Calculated properties

non-crystalline In–Ga–Zn oxide with [In]:[Ga]:[Zn] = 1:1:4, In atom (bonded to 4 O and 1 H; to 4 O without the defect; 2.06 Å from the defect) at interstitial H (charge -1; as H on metal; nearest metals In at 1.8 Å, In at 2.1 Å, Zn at 2.2 Å, Zn at 2.4 Å and Zn at 3.2 Å) by r²SCAN (remark: such values missed their lab check, which had only other elements; a learned potential made the glass; usually not the lowest form at this charge) => ¹¹⁵In C_Q -140 MHz, electric-field-gradient (EFG) asymmetry η 0.29
amorphous InGaZnO₄ cooled from the melt at 3 K/ps, O atom (bonded to 3 Ga; 2.77 Å from the defect) at an O vacancy holding one H (charge -1; as H on metal; the missing O was bonded to 2 Ga and 2 Zn; nearest metals Ga at 1.6 Å, Zn at 1.7 Å, Zn at 2.0 Å, Ga at 2.5 Å and Zn at 3.4 Å) by r²SCAN (remark: such values missed their lab check; a learned potential made the glass; it may ionize in a larger cell; metals trap two of the electrons, and in HSE06 such forms are almost never as stable as charge +1) => NQCC C_Q for ¹⁷O 6.19 MHz, electric-field-gradient (EFG) asymmetry η 0.20
the reaction Ru(acac)3* → Ru(acac)2* + acac* on Ru(10-15) precovered with 4.1 CH3 per nm², 1.69 nm² cell, acac: acetylacetonate by harmonic transition-state theory on RPBE//rev-vdW-DF2 (remark: may be too fast, as any rise to the separated fragments isn't counted; the reactant is unbound in this method, so this means little) => log₁₀ of the forward rate constant kf (s⁻¹) at 200 °C 4.1, log₁₀ of the forward rate constant kf (s⁻¹) at 300 °C 5.5, log₁₀ of the forward rate constant kf (s⁻¹) at 400 °C 6.4
layer of atomic O on the Mo/Si-terminated tetragonal MoSi2(110) surface, θ_O = 9.3 atoms/nm² by rev-vdW-DF2 (remark: this method missed its lab check on pure metals) => integral adsorption energy per O atom relative to gaseous H₂O − H₂, negative if exothermic -0.83 eV
normal near-interface Si-Si bond with Cl introduced at the site in model 2 of the SiO₂/Si(001) stack, Si side of interface 1, d = 1.9 Å by r²SCAN (remark: one site in one model; the defect moves or rebonds away from this site; includes a wider rearrangement of the stack; its rebonding leaves an atom further out short of a bond; the same calculation in HSE06 missed its lab check) => Fermi energy relative to the Si VBM at which charge states +1 and 0 are equally stable 0.19 eV
amorphous Ga2O3, O atom (neighbours Ga at 1.91 Å (which has 4 O), Ga at 1.93 Å (5 O), Ga at 2.24 Å (5 O), Ga at 2.27 Å (5 O); 1.55 Å from the defect) at an O vacancy (charge +2; the missing O was bonded to 3 Ga; nearest metals Ga at 1.7 Å, Ga at 2.0 Å, Ga at 2.8 Å, Ga at 3.3 Å and Ga at 3.3 Å), 1 eV broadening, energy scale calibrated to ZnO's measured peak by r2SCAN with a full core hole (remark: not checked against measurements; a learned potential made the glass; includes a lasting rearrangement of the glass) => O K-edge XAS peak cross-section (1st of 3 peaks) 1.54 Mb, O K-edge XAS intensity at the top of peak 2 of 3 (as a cross section) 0.89 Mb, photoabsorption cross-section σ at the 3rd of 3 O K-edge peaks 0.96 Mb
amorphous In-Ga-Zn oxide (In:Ga:Zn = 2:1:1), Ga atom (with a share of the trapped electrons; neighbours O at 1.88, 1.92 and 1.99 Å; nearest metal Zn at 2.55 Å; 1.58 Å from the defect) at an O vacancy with one H 3.1 Å away (charge -1; as H on metal; the missing O was bonded to 1 Ga and 2 Zn; the metals nearest to the vacant site are Zn at 1.6 Å, Ga at 1.6 Å, Zn at 2.2 Å, Zn at 2.6 Å and In at 3.3 Å) by LAK ΔSCF on r2SCAN geometries (remark: not checked against measurements; a learned potential made the glass; the structure isn't a minimum in HSE06; it may ionize in a larger cell; metals trap two of the electrons, and in HSE06 such forms are almost never as stable as charge +1; without the cell's charged background, about 0.2 eV higher per unit of positive charge) => Ga 2p BE shift vs. mean Ga BE of the defect-free film -0.76 eV
HfO₂ + 6.25 at.% Y + 3.12 at.% W (cation basis), orthorhombic Pbca, antipolar, 0 GPa, Hf₂₉Y₂WO₆₄ quasirandom supercell, single configuration by r2SCAN+rVV10 (remark: not checked against measurements) => pseudocubic short-axis length 5.006 Å, intermediate pseudo-cubic cell parameter 5.062 Å, largest pseudocubic lattice parameter 5.229 Å
standard-density a-SiO₂ network prepared by the bond-switch technique, one HCl molecule, at one cell's bottleneck, in a ring of 7 Si and 7 O atoms, centred 2.13 Å from the nearest atom of the undisturbed glass, closest contact H to O 1.65 Å by transition-state theory on r2SCAN+rVV10 (remark: not checked against measurements; the glass is a bond-switching model; uncertain by an order of magnitude or more; a real film may be far more permeable) => log₁₀[P/(mol m⁻¹ s⁻¹ Pa⁻¹)] (that cell, dilute gas, 200 °C) -31.2, log₁₀[P/(mol m⁻¹ s⁻¹ Pa⁻¹)] (that cell, dilute gas, 400 °C) -26.6, log₁₀[P/(mol m⁻¹ s⁻¹ Pa⁻¹)] (that cell, dilute gas, 900 °C) -21.8
non-crystalline In–Ga–Zn oxide with [In]:[Ga]:[Zn] = 2:1:2, O atom (neighbours Ga at 1.88 Å (which has 4 O), In at 2.06 Å (5 O), In at 2.30 Å (6 O); 2.24 Å from the defect) at an O vacancy (charge +2; the missing O was bonded to 2 In and 1 Ga; nearest metals Ga at 2.0 Å, In at 2.2 Å, In at 2.5 Å, Ga at 3.3 Å and Zn at 3.6 Å) by LAK ΔSCF on r2SCAN geometries (remark: not checked against measurements; a learned potential made the glass; includes a lasting rearrangement of the glass; without the cell's charged background, about 0.2 eV higher per unit of positive charge) => O 1s BE shift vs. mean O BE of the defect-free film 0.28 eV
HfCp(NMe2)3 adsorbed on fluorinated rutile SnO2(110), with 4.7 terminal F and 4.7 bridging F per nm², adsorbed without dissociation, 0.78/nm² by r2SCAN+rVV10 (remark: not checked against measurements; the gap nearly closes, so it's sensitive to the cell and method; depends on the slab's thickness; at best metastable, as a reacted form is lower in r2SCAN+rVV10) => adsorption energy, defined as E(adsorbate/surface) − E(surface) − E(free adsorbate) -1.90 eV
gas-phase insertion reaction of SiF₂ with Sn(CH₃)₄ giving Sn(SiF₂CH₃)(CH₃)₃ by ωB97X-D3(BJ) => Sn···C separation in the product after cleavage of this bond 3.76 Å, Mayer bond order between the formerly bonded Sn and C atoms in the product 0.00, interatomic distance R(Sn-Si) of the newly created bond in the product 2.54 Å, Mayer bond index for the Sn-Si bond formed in the product 0.88, interatomic distance R(Si-C) of the newly created bond in the product 1.85 Å, Mayer bond index for the Si-C bond formed in the product 1.13
bixbyite In₂O₃, iridium on the indium site (IrIn), 6-fold O-coordinated In site, mean distance 2.18 Å, total magnetic moment 2 μB for q = +2 and 1 μB for q = +1 by HISS (remark: such barriers missed their lab check, and real ones can be far lower) => Marcus barrier for electron capture in charge state +2 0.41 eV
Aurivillius-phase SrBi₂Ta₂O₉ (No. 36), erbium on the tantalum site (ErTa) by DD-RSH-CAM => nearest-neighbour distance dNN of Er (neighbour: O), charge 0 2.13 Å, displacement of Er from the lattice site in charge state 0 0.26 Å, nearest-neighbour distance dNN of Er (neighbour: O), charge -2 2.14 Å, displacement of Er from the lattice site in charge state -2 0.12 Å
gaseous Si(OSiH3), name: (siloxo)silicon by binary-encounter-Bethe (BEB) theory on G0W0 levels//ωB97X-D3(BJ) (remark: not checked against measurements) => Maxwellian EII rate coefficient at kT_e = 2 eV 8.3e-16 m³/s, Maxwellian EII rate coefficient at kT_e = 3 eV 4.1e-15 m³/s, Maxwellian EII rate coefficient at kT_e = 5 eV 1.9e-14 m³/s, Maxwellian EII rate coefficient at kT_e = 10 eV 8e-14 m³/s
adsorbate-free ZrN(100), etch step *Zr + *NH2 + HCl(g) → *Zr-Cl + NH3(g) (HCl turning NH2 into NH3; once the site has reacted with 2 HCl), simulation cell with a 1.36 nm² cross-section parallel to the surface by r2SCAN+rVV10 (remark: the saddle covers only a later part of the step) => zero-point energy correction to the activation barrier, relative to the adsorbed state 0.03 eV, ZPE correction to ETS (referenced to separated reactants) 0.02 eV
β-phase PbF₂(111), reaction Pb(NH3)2* + 2 F* → Pb vacancy + PbF2(NH3)2(g) at a top Pb atom (originally bonded to 7 F), simulation cell with a 1.35 nm² cross-section parallel to the surface by RPBE//r2SCAN+rVV10 (remark: not checked against measurements; a state may be metastable; the vacancy's form may be peculiar to r2SCAN+rVV10) => energy change on desorption of the etch product 2.19 eV
SiHMe3 adsorbed on Ge(100)-(2×1), with one OH and one H on each dimer, and every OH on the same side of the row, adsorbed without dissociation, 0.78/nm² by r2SCAN+rVV10 (remark: not checked against measurements; at best metastable, as a reacted form is lower in r2SCAN+rVV10) => adsorption energy, defined as E(adsorbate/surface) − E(surface) − E(free adsorbate) -0.41 eV
interstitial hydrogen near the Si₃N₄/Si(111) heterointerface, 0.8 Å inside a-Si₃N₄ from interface 2, coordinated by 1 N (q = +1) or 1 Si (q = -1) by HISS (remark: one site in one model; the H stays a proton, with its electrons on the stack's own atoms; the same calculation in HSE06 missed its lab check) => Fermi energy relative to the Si VBM at which charge states +1 and 0 are equally stable 0.62 eV, Fermi energy relative to the Si VBM at which charge states 0 and -1 are equally stable 1.19 eV
ZB GaAs, interstitial tungsten atom (Wᵢ), charge +1, spin 1/2, about C3v symmetry, nucleus: Ga with 4 As at 2.40 to 2.59 Å and 1 W at 2.58 Å, 2.58 Å from the atom with the most spin, mean of 3 alike by HSE06 (remark: the isotropic part lacks core polarization) => principal value of A(⁶⁹Ga) closest to zero -49.6 MHz, intermediate-magnitude principal value of the ⁶⁹Ga hyperfine tensor -52.3 MHz, largest-magnitude principal value of the ⁶⁹Ga hyperfine tensor -56.4 MHz
HfZrO₄ (No. 7), rhodium on the hafnium site (RhHf), N↑ − N↓ equivalent to 0 μB at q = -1 and 1 μB at q = -2 by HSE06 => (-1/-2) charge transition level above the VBM 3.59 eV, (-1/-2) charge transition level below the CBM 2.03 eV
polar orthorhombic (Pca21) HfO2 with Sc on 9.38% of the cation sites and V on 9.38% of the cation sites, stress-free, one quasi-random Hf26Sc3V3O64 cell by r2SCAN+rVV10 => effective number of nearest neighbors of Sc 6.3, average length of bonds to Sc 2.139 Å, effective number of nearest neighbors of Hf 6.6, average length of bonds to Hf 2.120 Å, effective number of nearest neighbors of V 4.5, average length of bonds to V 1.822 Å
(0001) face of beta-Si₃N₄ bearing 6.0 NH₂ and 6.0 NH species per square nanometre, C atom (in a molecule with no bond to the surface; bonded to 3 H and O; one of 3 alike) of intact adsorbed Si(nPr)(OMe)3, adsorption density 0.67 nm⁻² by r2SCAN on r2SCAN+rVV10 geometries => ground-state QTAIM charge of C 0.48 e, QTAIM charge of C in the presence of the core hole, including the hole's charge -0.57 e, ΔN_Bader of the adsorbate (core-hole state minus ground state, overestimates charge transfer) 0.05, range of initial-state C 1s core-level shifts among like atoms (max − min) 0.29 eV
initially bare Au(100), after adsorbing 5.9 I per nm², removal of one surface atom as AuI(g), 1.34 nm² cell by r2SCAN+rVV10 (remark: not checked against measurements; an upper bound) => lowest removal energy found among the sites, with any ligands supplied by the surface 3.67 eV